DFT results

non-crystalline HfO2 with 6.7 surface OH groups per square nanometer, reaction [C4H9S]* + ZrCp(NMe2)3 → NMe2* + [C4H9S]Zr(C5H5)(NMe2)2 (ZrCp(NMe2)3 = (cyclopentadienyl)tris(dimethylamido)zirconium) at a full inhibitor layer of butanethiol (bound by BuSH + OH* → C4H9S* + H2O; 3.3 per nm²), supercell area of 1.19 nm²
functional: rev-vdW-DF2//r2SCAN+rVV10
remark: not checked against measurements; from a constrained structure, not a true saddle; one patch of a glass that a learned potential made
transition-state energy (relative to the separated reactants): 0.67 eV
activation barrier (from the adsorbed state): 1.35 eV